First-principles data

Compound; System; Functional; Remark; Mean C–O distance (defect C to 2 O neighbours) [Å]
monoclinic hafnium oxide; Ta-C pair (Ta_{Hf}–C_{O}), C1-symmetric defect at the 3-fold O site, q = +3; RPBE at r²SCAN's lattice; the structure may be metastable in r2SCAN; 1.525